Computed values

Within PBEsol, CsAu (space group Pm-3m) (remark: without LO-TO splitting) is found to have a highest optical phonon frequency at Γ of 60 1/cm.